Relaxed structures from a DFT study of one HF molecule on free-standing pristine monolayer InSe

They can include metastable forms, forms that only their symmetry keeps from distorting, and reference structures, such as a clean host or a free molecule. Many lattices were held, and may come from another functional. Learned potentials proposed many of the starting structures, and made any amorphous part.

A sheet (1 F, 1 H, 32 In and 32 Se atoms), relaxed in r2SCAN+rVV10:
66
Lattice="16.0413 0 0 -8.0206 13.8922 0 0 0 19" pbc="T T F"
Se 2.01 1.168 5.508
Se 6.021 1.161 5.517
Se 10.031 1.16 5.521
Se 14.04 1.164 5.512
Se 0.004 4.633 5.517
Se 4.015 4.634 5.514
Se 8.025 4.634 5.518
Se 12.037 4.632 5.515
Se -2 8.107 5.514
Se 2.01 8.107 5.517
Se 6.014 8.104 5.508
Se 10.035 8.103 5.508
Se -4 11.58 5.507
Se 0.007 11.581 5.516
Se 4.011 11.58 5.511
Se 8.023 11.582 5.523
In 0.003 2.318 6.808
In 4.015 2.32 6.806
In 8.026 2.318 6.81
In 12.036 2.318 6.812
In -2.001 5.792 6.807
In 2.01 5.792 6.807
In 6.019 5.792 6.807
In 10.033 5.79 6.806
In -4.005 9.266 6.802
In 0.005 9.265 6.807
In 4.015 9.267 6.808
In 8.024 9.256 6.789
In -6.003 12.744 6.79
In -1.998 12.737 6.807
In 2.01 12.737 6.814
In 6.01 12.743 6.803
In 0 2.317 9.591
In 4.019 2.324 9.589
In 8.032 2.319 9.59
In 12.045 2.318 9.595
In -1.998 5.794 9.588
In 2.013 5.794 9.587
In 6.02 5.79 9.59
In 10.038 5.786 9.587
In 8.023 9.217 9.568
In -4.004 9.268 9.583
In 0.007 9.268 9.588
In 4.016 9.275 9.59
In -1.99 12.739 9.589
In 2.018 12.736 9.596
In -5.97 12.767 9.569
In 5.991 12.756 9.583
Se 8.04 11.573 10.803
Se 2.013 1.168 10.885
Se 6.023 1.163 10.879
Se 10.036 1.162 10.882
Se 14.045 1.161 10.896
Se 0.007 4.635 10.877
Se 4.016 4.636 10.883
Se 8.029 4.636 10.878
Se 12.042 4.635 10.883
Se -2.001 8.111 10.877
Se 2.012 8.109 10.878
Se 6.017 8.106 10.885
Se 10.035 8.105 10.878
Se -3.999 11.582 10.88
Se 0.009 11.581 10.884
Se 4.018 11.579 10.896
H 7.059 12.14 12.873
F 6.446 12.491 13.493

A sheet (1 F, 1 H, 32 In and 32 Se atoms), relaxed in r2SCAN+rVV10:
66
Lattice="16.0413 0 0 -8.0206 13.8922 0 0 0 19" pbc="T T F"
Se 1.997 1.162 5.533
Se 6.016 1.16 5.514
Se 10.025 1.16 5.523
Se 14.03 1.159 5.524
Se -0.005 4.634 5.524
Se 4.005 4.639 5.518
Se 8.016 4.634 5.524
Se 12.03 4.63 5.53
Se -2.008 8.101 5.524
Se 2 8.104 5.527
Se 6.01 8.106 5.522
Se 10.021 8.105 5.525
Se -4.012 11.575 5.514
Se -0.004 11.577 5.522
Se 4.006 11.579 5.526
Se 8.01 11.576 5.517
In -0.013 2.322 6.819
In 4.013 2.323 6.8
In 8.019 2.317 6.811
In 12.027 2.315 6.823
In -2.008 5.789 6.824
In 2 5.789 6.819
In 6.011 5.792 6.813
In 10.023 5.789 6.816
In -4.013 9.261 6.812
In -0.006 9.263 6.816
In 4.006 9.263 6.816
In 8.015 9.263 6.814
In -6.021 12.727 6.799
In -2.011 12.737 6.807
In 2 12.737 6.815
In 6.011 12.737 6.818
In -0.032 2.332 9.599
In 4.046 2.343 9.579
In 8.026 2.316 9.593
In 12.034 2.31 9.605
In -2.001 5.786 9.606
In 1.994 5.787 9.601
In 6.014 5.794 9.596
In 10.027 5.786 9.596
In -4.009 9.256 9.594
In -0.005 9.262 9.597
In 4.006 9.263 9.596
In 8.015 9.259 9.596
In -6.022 12.689 9.579
In -2.009 12.736 9.588
In 2.002 12.736 9.596
In 6.011 12.743 9.599
Se 2.017 1.15 10.818
Se 6.018 1.158 10.885
Se 10.023 1.157 10.891
Se 14.033 1.155 10.907
Se 0 4.632 10.909
Se 4.009 4.637 10.893
Se 8.018 4.631 10.884
Se 12.029 4.63 10.89
Se -2.007 8.104 10.892
Se 2.001 8.105 10.887
Se 6.011 8.106 10.89
Se 10.023 8.104 10.885
Se -4.01 11.574 10.886
Se -0.006 11.58 10.884
Se 4.007 11.578 10.886
Se 8.014 11.575 10.893
H 1.007 1.686 12.893
F 0.367 2.035 13.486

A sheet (1 F, 1 H, 32 In and 32 Se atoms), relaxed in r2SCAN+rVV10:
66
Lattice="16.0413 0 0 -8.0206 13.8922 0 0 0 19" pbc="T T F"
F 0.413 2.072 5.501
H 1.046 1.714 6.095
Se 6.015 1.158 8.128
Se 10.02 1.157 8.122
Se 14.031 1.156 8.105
Se -0.003 4.633 8.106
Se 4.006 4.636 8.121
Se 8.015 4.631 8.128
Se 12.026 4.631 8.123
Se -2.01 8.105 8.122
Se 1.999 8.105 8.126
Se 6.009 8.105 8.123
Se 10.021 8.104 8.129
Se -4.013 11.574 8.127
Se -0.008 11.579 8.129
Se 4.004 11.578 8.126
Se 8.012 11.574 8.121
Se 2.015 1.151 8.194
In -0.034 2.333 9.414
In 4.043 2.342 9.435
In 8.023 2.316 9.42
In 12.031 2.311 9.407
In -2.004 5.787 9.408
In 1.992 5.787 9.414
In 6.011 5.793 9.418
In 10.024 5.787 9.418
In -4.012 9.256 9.42
In -0.006 9.262 9.417
In 4.004 9.263 9.417
In 8.012 9.259 9.417
In -6.024 12.69 9.434
In -2.011 12.735 9.424
In 2 12.736 9.417
In 6.009 12.744 9.412
In -0.017 2.323 12.195
In 4.009 2.322 12.214
In 8.015 2.317 12.202
In 12.024 2.316 12.189
In -2.012 5.79 12.19
In 1.996 5.789 12.196
In 6.006 5.792 12.2
In 10.018 5.79 12.198
In -4.017 9.262 12.202
In -0.009 9.263 12.198
In 4.002 9.264 12.197
In 8.011 9.263 12.2
In -6.024 12.728 12.213
In -2.014 12.737 12.206
In 1.997 12.737 12.198
In 6.008 12.738 12.195
Se 1.993 1.162 13.481
Se 6.012 1.159 13.499
Se 10.022 1.16 13.489
Se 14.026 1.16 13.489
Se -0.009 4.634 13.489
Se 4.001 4.638 13.496
Se 8.012 4.634 13.49
Se 12.026 4.63 13.483
Se -2.012 8.102 13.489
Se 1.997 8.105 13.488
Se 6.006 8.106 13.492
Se 10.017 8.105 13.49
Se -4.016 11.575 13.499
Se -0.007 11.578 13.491
Se 4.003 11.58 13.487
Se 8.007 11.577 13.495
